Simulation summary

Rh$_4$Pt [I4/m, #87]; r²SCAN+rVV10; average volume per atom: 14 A^3/atom
PbZn$_3$Se$_3$Te [R3m, #160]; PBEsol; formation energy per atom: -0.5 eV/atom
LaTlSSe [R3m, #160]; r²SCAN+SOC; average volume per atom: 31 A^3/atom
SrMgAuSiGe [C222$_1$, #20]; PET-OMat-S (machine-learned potential); isotropic aggregate V$_S$: 2.492 km/s; elastic-constant Debye temperature T$_D$: 295.9 K
Ta$_2$Ni$_4$AlGe$_5$ [I4/mmm, #139]; r2SCAN; ρ$_{calc}$: 9.977 g cm⁻³; mean nearest-neighbor separation: 2.563 Å; a-axis lattice constant: 4.123 Å; unit cell dimension c: 19.33 Å; Al–neighbour distance averaged over the 4 closest atoms: 2.499 Å; Ge–neighbour distance averaged over the 4 closest atoms: 2.523 Å
BaSiSe$_3$ [C2/m, #12]; r2SCAN; average volume per atom: 29 A^3/atom
CaZn$_3$Se$_4$ [Pm, #6]; r2SCAN (remark: without LO-TO splitting); highest optical phonon frequency at Γ: 261 1/cm
BaIrGe [P4/nmm, #129]; r2SCAN; formation energy per atom: -0.7 eV/atom
MgGa2S4 [Cmcm]; rMS-RPBEl; reciprocal of the direction-averaged inverse hole effective mass: 0.599 m₀
GaAl3N3P [Cm], +1.5% biaxial strain in the (010) plane; r2SCAN (remark: without LO-TO splitting); highest optical phonon frequency at Γ: 647 1/cm
ordered MgSe$_{0.4}$Te$_{0.6}$ [I-4m2, #119], +0.8% [001] uniaxial strain; optB88-vdW; energy difference ΔE with respect to the unstrained lattice: 0.119 meV per atom; uniaxial stress σ (positive in tension): 0.166 GPa
Sc$_3$GeSe$_2$ [Immm, #71]; PBEsol; DOS within ~0.2 eV of E$_F$: 0.329 states/eV per atom